PET-OMAD-S (machine-learned potential) gives Ta2NbW2C5 in C2/m an isotropic shear modulus μ (Hill approximation) of 132.5 GPa, a Hill-averaged Young's modulus of 348.6 GPa, a Poisson's ratio from the Hill-averaged bulk and shear moduli of 0.315, a longitudinal wave speed c$_L$ in a polycrystal of 5.987 km/s, a transverse wave speed c$_T$ in a polycrystalline solid of 3.110 km/s and a Debye temperature from elastic constants of 470.3 K.